First-principles data

* AlZr3 (No. 223), constrained to the Nb3Al lattice: WC (remark: doubtful) near-Fermi-level density of states (DOS, window half-width ≈ 0.2 eV) 0.998 states/eV per atom
* MoTiN (No. 119), (001) biaxial strain, ε = -0.8%: LAK near-Fermi-level density of states (DOS, window half-width ≈ 0.2 eV) 0.420 states/eV per atom